Computed values

Task: estimate the LAK on r2SCAN geometries result for an O atom (bonded to 2 In and 1 Ga at 1.84 to 2.17 Å) in amorphous indium gallium zinc oxide with an atomic ratio of In:Ga:Zn = 2:1:2 (quenched sample no. 5, free of defects) (remark: such values missed their lab check; a learned potential made the glass).
Answer: ¹⁷O quadrupole coupling constant (C_Q) 5.12 MHz

Q: What does r2SCAN meta-GGA give for an O atom (bonded to 2 In and 2 Zn; 2.84 Å from the defect) at interstitial H (charge +1; as a hydroxyl; nearest metals Zn at 2.4 Å, In at 2.5 Å, In at 2.6 Å, In at 2.7 Å and Zn at 2.8 Å) in amorphous indium-zinc oxide (2:1 In:Zn) (remark: such values missed their lab check; a learned potential made the glass)?
A: The ¹⁷O quadrupole coupling constant (C_Q) is -1.56 MHz and the electric field gradient asymmetry parameter is 0.62.

Task: estimate the r2SCAN meta-GGA result for an O atom (bonded to 3 Ga; to 2 Ga without the defect; 3.76 Å from the defect) at an O vacancy (charge +2; the missing O was bonded to 3 Ga; nearest metals Ga at 1.9 Å, Ga at 2.4 Å, Ga at 2.7 Å, Ga at 3.0 Å and Ga at 3.2 Å) in amorphous-phase Ga2O3 (remark: such values missed their lab check; a learned potential made the glass).
Answer: ¹⁷O quadrupole coupling constant (C_Q) 6.09 MHz and electric field gradient asymmetry parameter 0.64

Task: estimate the r2SCAN meta-GGA result for an O atom (bonded to 2 In and 2 Zn; 3.13 Å from the defect) at interstitial H (charge -1; as H on metal; nearest metals Zn at 1.7 Å, In at 1.9 Å, Zn at 2.9 Å, Zn at 3.3 Å and Zn at 3.4 Å) in amorphous In-Zn oxide (In:Zn = 1:1) (remark: such values missed their lab check; a learned potential made the glass; usually not the lowest form at this charge; includes a lasting rearrangement of the glass).
Answer: ¹⁷O quadrupole coupling constant (C_Q) -2.47 MHz and electric field gradient asymmetry parameter 0.35

Q: What does r2SCAN meta-GGA give for an O atom (bonded to 1 In and 2 Ga; 3.27 Å from the defect) at an O vacancy holding one H (charge -1; as H on metal; the missing O was bonded to 4 In; nearest metals In at 1.9 Å, In at 2.1 Å, In at 2.4 Å, In at 2.9 Å and Ga at 3.5 Å) in amorphous indium gallium zinc oxide with an atomic ratio of In:Ga:Zn = 3:2:1 (remark: such values missed their lab check; a learned potential made the glass; it may ionize in a larger cell; metals trap two of the electrons, and in HSE06 such forms are almost never as stable as charge +1)?
A: The ¹⁷O quadrupole coupling constant (C_Q) is 3.73 MHz and the electric field gradient asymmetry parameter is 0.54.

Q: What does r2SCAN with semicore states give for an O atom (bonded to 4 In at 2.12 to 2.23 Å) in amorphous indium-gallium oxide (2:1 In:Ga) (quenched sample no. 5, free of defects) (remark: such values missed their lab check; a learned potential made the glass; the sign means little, as η is near 1)?
A: The ¹⁷O quadrupole coupling constant (C_Q) is 1.55 MHz.

Q: What does LAK on r2SCAN geometries give for an O atom (bonded to 3 Ga; 3.65 Å from the defect) at interstitial H (charge +1; as a hydroxyl; nearest metals Ga at 2.4 Å, Ga at 2.5 Å, In at 2.5 Å, Ga at 2.7 Å and Ga at 3.3 Å) in amorphous indium-gallium oxide (1:5 In:Ga) (remark: such values missed their lab check; a learned potential made the glass)?
A: The ¹⁷O quadrupole coupling constant (C_Q) is 4.46 MHz.

Task: estimate the HSE06 on r2SCAN geometries result for an O atom (bonded to 1 Ga and 3 Zn; 3.87 Å from the defect) at an O vacancy (charge +2; the missing O was bonded to 1 Ga and 2 Zn; nearest metals Zn at 2.3 Å, Zn at 2.6 Å, Ga at 2.9 Å, Zn at 3.1 Å and Zn at 3.1 Å) in amorphous gallium-zinc oxide (1:2 Ga:Zn) (remark: such values missed their lab check; a learned potential made the glass; the sign means little, as η is near 1).
Answer: ¹⁷O quadrupole coupling constant (C_Q) 3.34 MHz

Q: What does r2SCAN meta-GGA give for an O atom (bonded to 4 In; 2.61 Å from the defect) at an O vacancy (charge +2; the missing O was bonded to 4 In; nearest metals In at 2.1 Å, In at 2.4 Å, In at 2.6 Å, In at 3.1 Å and In at 3.1 Å) in amorphous indium-zinc oxide (5:1 In:Zn) (remark: such values missed their lab check; a learned potential made the glass)?
A: The ¹⁷O quadrupole coupling constant (C_Q) is -1.06 MHz and the electric field gradient asymmetry parameter is 0.54.

Q: What does r2SCAN with semicore states give for an O atom (bonded to 2 In and 2 Zn at 1.88 to 2.30 Å) in amorphous indium-zinc oxide (1:5 In:Zn) (quenched sample no. 3, free of defects) (remark: such values missed their lab check; a learned potential made the glass)?
A: The ¹⁷O quadrupole coupling constant (C_Q) is -2.12 MHz.

Task: estimate the HSE06 on r2SCAN geometries result for an O atom (bonded to 3 Ga; 3.37 Å from the defect) at an O vacancy holding one H (charge +1; as H on metal; the missing O was bonded to 2 Ga and 1 Zn; nearest metals Ga at 1.6 Å, Zn at 2.3 Å, Ga at 2.8 Å, Ga at 2.8 Å and Ga at 3.2 Å) in amorphous gallium-zinc oxide (5:1 Ga:Zn) (remark: such values missed their lab check; a learned potential made the glass).
Answer: ¹⁷O quadrupole coupling constant (C_Q) 4.47 MHz

Task: estimate the LAK on r2SCAN geometries result for an O atom (bonded to 1 In and 2 Ga at 1.82 to 2.20 Å) in amorphous indium gallium zinc oxide with an atomic ratio of In:Ga:Zn = 1:2:1 (quenched sample no. 7, free of defects) (remark: such values missed their lab check; a learned potential made the glass).
Answer: ¹⁷O quadrupole coupling constant (C_Q) 5.28 MHz

Task: estimate the HSE06 on r2SCAN geometries result for an O atom (bonded to 2 Ga and 1 Zn; 2.16 Å from the defect) at an O vacancy with one H 3.6 Å away (charge -1; as H on metal; the missing O was bonded to 2 Ga and 1 Zn; the metals nearest to the vacant site are Ga at 1.5 Å, Ga at 1.6 Å, Zn at 2.1 Å, Ga at 3.2 Å and Ga at 3.2 Å) in amorphous gallium-zinc oxide (2:1 Ga:Zn) (remark: such values missed their lab check; a learned potential made the glass; metals trap two of the electrons; includes a lasting rearrangement of the glass; the sign means little, as η is near 1).
Answer: ¹⁷O quadrupole coupling constant (C_Q) -4.00 MHz

Task: estimate the LAK on r2SCAN geometries result for an O atom (bonded to 1 In and 3 Zn; to 2 In and 2 Zn without the defect; 3.02 Å from the defect) at an O vacancy (charge +2; the missing O was bonded to 1 Ga and 3 Zn; nearest metals Zn at 2.3 Å, Zn at 2.4 Å, Zn at 2.6 Å, Ga at 3.0 Å and Zn at 3.4 Å) in amorphous indium gallium zinc oxide with an atomic ratio of In:Ga:Zn = 2:1:3 (remark: such values missed their lab check; a learned potential made the glass).
Answer: ¹⁷O quadrupole coupling constant (C_Q) 2.11 MHz

Q: What does HSE06 on r2SCAN geometries give for an O atom (bonded to 3 In and 1 Ga; 3.38 Å from the defect) at an O vacancy with one H 4.1 Å away (charge -1; as H on metal; the missing O was bonded to 2 Ga and 1 Zn; the metals nearest to the vacant site are In at 2.0 Å, In at 2.1 Å, In at 2.4 Å, Ga at 2.8 Å and Ga at 3.5 Å) in amorphous InGaZnO4 (remark: such values missed their lab check; a learned potential made the glass; it may ionize in a larger cell; metals trap two of the electrons, and in HSE06 such forms are almost never as stable as charge +1)?
A: The ¹⁷O quadrupole coupling constant (C_Q) is -2.45 MHz.

Q: What does LAK on r2SCAN geometries give for an O atom (bonded to 1 In, 1 Ga and 2 Zn; 2.81 Å from the defect) at interstitial H (charge -1; as H on metal; nearest metals In at 1.8 Å, Zn at 1.9 Å, Zn at 2.5 Å, Zn at 3.0 Å and Zn at 3.0 Å) in amorphous indium gallium zinc oxide with an atomic ratio of In:Ga:Zn = 1:3:6 (remark: such values missed their lab check; a learned potential made the glass; usually not the lowest form at this charge)?
A: The ¹⁷O quadrupole coupling constant (C_Q) is 2.34 MHz.

Task: estimate the LAK on r2SCAN geometries result for an O atom (bonded to 3 In and 1 Ga at 1.90 to 2.39 Å) in amorphous indium-gallium oxide (3:1 In:Ga) (quenched sample no. 8, free of defects) (remark: such values missed their lab check; a learned potential made the glass).
Answer: ¹⁷O quadrupole coupling constant (C_Q) 2.27 MHz

Q: What does r2SCAN with semicore states give for an O atom (bonded to 2 In and 2 Ga at 1.92 to 2.28 Å) in amorphous In-Ga-Zn oxide (In:Ga:Zn = 1:4:1) (defect-free, quenched sample 8) (remark: such values missed their lab check; a learned potential made the glass)?
A: The ¹⁷O quadrupole coupling constant (C_Q) is -1.55 MHz.

Q: What does r2SCAN with semicore states give for an O atom (bonded to 1 In, 1 Ga and 1 Zn at 1.82 to 2.12 Å) in amorphous indium gallium zinc oxide with an atomic ratio of In:Ga:Zn = 1:1:2 (quenched sample no. 7, free of defects) (remark: such values missed their lab check; a learned potential made the glass)?
A: The ¹⁷O quadrupole coupling constant (C_Q) is 5.38 MHz.

Q: What does HSE06 on r2SCAN geometries give for an O atom (bonded to 1 In, 1 Ga and 2 Zn; 3.39 Å from the defect) at an O vacancy holding two H (charge +2; as one H on metal and a hydroxyl; the missing O was bonded to 4 Zn; nearest metals Zn at 1.9 Å, Zn at 1.9 Å, Zn at 2.0 Å, Zn at 2.0 Å and Ga at 3.6 Å) in amorphous indium gallium zinc oxide with an atomic ratio of In:Ga:Zn = 5:1:6 (remark: such values missed their lab check; a learned potential made the glass)?
A: The ¹⁷O quadrupole coupling constant (C_Q) is -1.40 MHz.

Task: estimate the HSE06 on r2SCAN geometries result for an O atom (bonded to 3 In and 1 Zn; 3.17 Å from the defect) at an O vacancy (charge +2; the missing O was bonded to 2 In and 1 Zn; nearest metals Zn at 1.9 Å, In at 2.2 Å, In at 2.3 Å, In at 3.2 Å and In at 3.5 Å) in amorphous indium gallium zinc oxide with an atomic ratio of In:Ga:Zn = 10:1:1 (remark: such values missed their lab check; a learned potential made the glass).
Answer: ¹⁷O quadrupole coupling constant (C_Q) -3.76 MHz

Q: What does LAK on r2SCAN geometries give for an O atom (bonded to 2 Ga and 1 Zn; 2.42 Å from the defect) at interstitial H (charge +1; as a hydroxyl; nearest metals Ga at 2.4 Å, Zn at 2.7 Å, Ga at 2.8 Å, Zn at 2.8 Å and Ga at 3.4 Å) in amorphous gallium-zinc oxide (1:1 Ga:Zn) (remark: such values missed their lab check; a learned potential made the glass)?
A: The ¹⁷O quadrupole coupling constant (C_Q) is 4.56 MHz.

Q: What does HSE06 on r2SCAN geometries give for an O atom (bonded to 1 In and 2 Ga; 3.50 Å from the defect) at interstitial H (charge +1; as a hydroxyl; nearest metals Ga at 2.4 Å, In at 2.6 Å, In at 2.7 Å, In at 2.9 Å and Ga at 3.1 Å) in amorphous indium-gallium oxide (1:2 In:Ga) (remark: such values missed their lab check; a learned potential made the glass)?
A: The ¹⁷O quadrupole coupling constant (C_Q) is 4.07 MHz.

Task: estimate the r2SCAN meta-GGA result for an O atom (bonded to 1 In and 2 Ga; 3.07 Å from the defect) at interstitial H (charge +1; as a hydroxyl; nearest metals Ga at 2.5 Å, In at 2.7 Å, In at 2.9 Å, Zn at 3.1 Å and Ga at 3.1 Å) in amorphous In-Ga-Zn oxide (In:Ga:Zn = 2:3:1) (remark: such values missed their lab check; a learned potential made the glass).
Answer: ¹⁷O quadrupole coupling constant (C_Q) 6.17 MHz and electric field gradient asymmetry parameter 0.33

Q: What does HSE06 on r2SCAN geometries give for an O atom (bonded to 1 In, 1 Ga and 1 Zn; 2.63 Å from the defect) at two interstitial H from a split H2 (charge 0; as one H on metal and a hydroxyl; the metals nearest to either H are Zn at 1.6 Å, Zn at 1.9 Å, Ga at 2.3 Å, Zn at 2.5 Å and In at 2.7 Å) in amorphous indium gallium zinc oxide with an atomic ratio of In:Ga:Zn = 3:1:2 (remark: such values missed their lab check; a learned potential made the glass; includes a lasting rearrangement of the glass)?
A: The ¹⁷O quadrupole coupling constant (C_Q) is 4.81 MHz.

Q: What does HSE06 on r2SCAN geometries give for an O atom (bonded to 1 In, 1 Ga and 2 Zn; 3.63 Å from the defect) at interstitial H (charge -1; as a hydroxyl; nearest metals Ga at 2.4 Å, Ga at 2.6 Å, Ga at 2.6 Å, Zn at 2.7 Å and Zn at 2.8 Å) in amorphous indium gallium zinc oxide with an atomic ratio of In:Ga:Zn = 1:1:4 (remark: such values missed their lab check; a learned potential made the glass; it may ionize in a larger cell; metals trap two of the electrons, and in HSE06 such forms are almost never as stable as charge +1; includes a lasting rearrangement of the glass)?
A: The ¹⁷O quadrupole coupling constant (C_Q) is -2.58 MHz.

Q: What does HSE06 on r2SCAN geometries give for an O atom (bonded to 2 In and 1 Ga; 3.79 Å from the defect) at interstitial H (charge -1; as a hydroxyl; nearest metals Ga at 2.4 Å, Ga at 2.6 Å, Ga at 2.6 Å, In at 2.7 Å and In at 3.4 Å) in amorphous indium-gallium oxide (1:1 In:Ga) (remark: such values missed their lab check; a learned potential made the glass; metals trap two of the electrons, and in HSE06 such forms are almost never as stable as charge +1)?
A: The ¹⁷O quadrupole coupling constant (C_Q) is 4.72 MHz.

Task: estimate the r2SCAN meta-GGA result for an O atom (bonded to 2 In and 2 Zn; to 1 In and 2 Zn without the defect; 3.49 Å from the defect) at an O vacancy with one H 3.0 Å away (charge -1; as H on metal; the missing O was bonded to 1 Ga and 2 Zn; the metals nearest to the vacant site are Ga at 1.6 Å, Zn at 1.7 Å, Zn at 2.0 Å, Zn at 3.0 Å and Zn at 3.2 Å) in amorphous indium gallium zinc oxide with an atomic ratio of In:Ga:Zn = 5:1:3 (remark: such values missed their lab check; a learned potential made the glass; it may ionize in a larger cell; metals trap two of the electrons, and in HSE06 such forms are almost never as stable as charge +1).
Answer: ¹⁷O quadrupole coupling constant (C_Q) -2.71 MHz and electric field gradient asymmetry parameter 0.39